Computed values

O vacancy with added N near the amorphous HfO$_2$/amorphous In$_3$GaZn$_2$O$_8$ interface (0.0 Å into the amorphous HfO2 from interface 2) was studied in TASK (remark: one site in one model; a metastable level in HSE06; the glass itself may hold the carrier; the same calculation in HSE06 missed its lab check), where its (0/-1) charge transition level above the a-In$_3$GaZn$_2$O$_8$ VBM equals 0.76 eV. an O vacancy with added N near the interface of amorphous Al2O3 on amorphous In3GaZn2O8 (0.4 Å into the amorphous Al2O3 from interface 1) was studied in TASK (remark: one site in one model; a metastable level in HSE06; the same calculation in HSE06 missed its lab check), where its (+1/0) charge transition level above the a-In$_3$GaZn$_2$O$_8$ VBM equals 0.66 eV and its (0/-1) charge transition level above the a-In$_3$GaZn$_2$O$_8$ VBM equals 0.40 eV.